DFT results

Formula, Symmetry, Method, Magnetic moment [μB/atom]
KBiTiReO6, R3m, HSE06, 0.00
SrTiTeO5, P-1, r2SCAN, 0.00